* InGaZnO4 in a low-density amorphous state at 5.24 g/cm³, O atom (neighbours Ga at 1.82 Å (which has 4 O), In at 2.15 Å (6 O), In at 2.18 Å (5 O)), no defects, quench #4, broadening = 1 eV, energy calibrated to expt. ZnO peak: r2SCAN with half a core hole (remark: not checked against measurements; a learned potential made the glass) peak cross-section of the O K-edge absorption (1st of 3 peaks) 1.02 Mb, peak cross-section of the O K-edge absorption (2nd of 3 peaks) 0.99 Mb, peak cross-section of the O K-edge absorption (3rd of 3 peaks) 0.60 Mb